[DFT-PBEsol] ScCo6Ge4Si2 [No. 191], (10-11) surface plane, 11.2 Å thick: calculated band gap = 0.00 eV
[DFT-PBEsol] Sc6Sn2O, (0001)-oriented slab, slab thickness of about 10 Å, surface indexed in the ordered cell: calculated band gap = 0.00 eV
[DFT (LDA)] Sc2CoAl4Ge2 [No. 139], (100) surface plane, 4.0 Å thick: calculated band gap = 0.00 eV
[DFT-HSE06] Sc6Fe3Zn3BC2 [No. 12]: calculated band gap = 0.00 eV
[DFT-HSE06] LaCuRhGe2 [No. 119], (100) surface plane, 8.4 Å thick: calculated band gap = 0.00 eV
[HSE06+D3] TeSe2 [No. 166]: calculated band gap = 0.51 eV
[PBEsol+DMFT] Co3Ni8 [No. 12], (100) surface plane, 7.5 Å thick: calculated band gap = 0.00 eV
[DFT-HSE06] ordered Y2Te0.5S0.5Se2 [No. 8]: calculated band gap = 1.89 eV
[HSE12] CaLaPTe [No. 160], (11-20) surface plane, 10.8 Å thick: calculated band gap = 1.51 eV
[DFT-HSE06] Mg3Au2Ag2 [No. 166], (0001) surface plane, 6.7 Å thick: calculated band gap = 0.00 eV
[HISS+SOC] RhPt2Bi4, (001)-oriented slab, slab thickness of about 12 Å, surface indexed in the ordered cell: calculated band gap = 0.00 eV
[HISS+SOC] ordered In0.4Al0.6P0.6As0.4 [No. 8], (010) surface plane, 4.0 Å thick: calculated band gap = 2.90 eV
[HSE03] ScSH [P-6m2], (11-20) surface, 5.2 Å film: calculated band gap = 1.61 eV
[SCAN+rVV10] Pb3SSe2 [No. 15]: calculated band gap = 0.58 eV
[DFT-HSE06] WPt3 [No. 194], (0001) surface plane, 9.2 Å thick: calculated band gap = 0.00 eV
[DFT-PBEsol] ordered FrBr0.4I0.6 [No. 12], (110) surface plane, 10.1 Å thick: calculated band gap = 3.31 eV